La-Ir-Cu-Ga compound La2Ir4CuGa3 (P-4m2), neutral Ga vacancy (4-fold site), 30 atoms per supercell, pure elements as reference by DFT (PBEsol) -> E_form 2.84 eV
Y-Ti-Pd compound Y2TiPd9 (P4/mmm), neutral Y vacancy, 24 atoms per supercell, pure elements as reference by PET-OMat-S (machine-learned potential) -> E_form 5.04 eV
Au-Cu-Sn-Bi compound AuCu5Sn3Bi3 (P3m1), neutral Cu vacancy (site 4 of 5), 36 atoms per supercell, pure elements as reference by r2SCAN+SOC (remark: doubtful: it includes the strain energy of another functional's geometry) -> E_form 0.41 eV
Ga6NP5 (C222), neutral native P interstitial, 24 atoms per supercell, pure elements as reference by DFT (LDA) (remark: doubtful: it includes the strain energy of another functional's geometry) -> E_form 2.45 eV
Nb-W-Al compound Nb5W4Al (P4/mmm), neutral antisite Al on the W sublattice (14-fold site), 40 atoms per supercell, pure elements as reference by PET-OMAD-S (machine-learned potential) -> E_form -0.19 eV
PbPdF4 (I4/mcm), neutral Pd vacancy, 24-atom cell, from the pure elements by hybrid DFT (HSE06) -> E_form 2.18 eV
HfPd4In3 (I4/mmm), neutral Pd vacancy, 32-atom cell, from the pure elements by r2SCAN+SOC (remark: doubtful: it includes the strain energy of another functional's geometry) -> E_form 1.28 eV
TaWMo2Se8 (tantalum tungsten molybdenum selenide) (Cm), neutral antisite Mo on the Se sublattice (site 8 of 8), 24 atoms per supercell, pure elements as reference by r2SCAN+rVV10 -> E_form 3.99 eV
Ba-Mg-Ag compound Ba2MgAg7 (P-4m2), neutral antisite Mg on the Ba sublattice, 30 atoms per supercell, pure elements as reference by optB88-vdW (remark: doubtful: it includes the strain energy of another functional's geometry) -> E_form 1.71 eV
Ba2AgB2O6 (C2/m), neutral O vacancy (site 1 of 2), 66-atom cell, from the pure elements by MACE-MPA-0 (machine-learned potential) -> E_form 2.52 eV
Al3BN2P2 (P3m1), neutral N vacancy (next to 1 B), 32 atoms per supercell, pure elements as reference by vdW-DF-cx (remark: doubtful: it includes the strain energy of another functional's geometry) -> E_form 4.92 eV
In5AsSb4 (Cm), neutral antisite As on the In sublattice (next to 2 As and 2 Sb), 30 atoms per supercell, pure elements as reference by MS-B86bl (remark: doubtful: it includes the strain energy of another functional's geometry) -> E_form 1.34 eV
CaPdCd (Pnma), neutral Ca vacancy, 24-atom cell, from the pure elements by DFT (PBEsol) -> E_form 2.85 eV
Ga4Al3Sb7 (gallium aluminum antimonide) (R3), neutral Sb vacancy (next to 2 Al and 2 Ga), 28 atoms per supercell, pure elements as reference by PET-MAD-S 1.6 (machine-learned potential) -> E_form 3.55 eV
Sr-Cu compound SrCu12 (C2/m), neutral Cu vacancy (12-fold site), in the copper-rich limit, using a cell of 26 atoms by DFT (PBEsol) -> E_form 1.00 eV
Ac2SiBr2, neutral antisite Si on the Br sublattice in a sheet, 35 atoms per supercell, pure elements as reference by PET-OMat-S (machine-learned potential) -> E_form 3.10 eV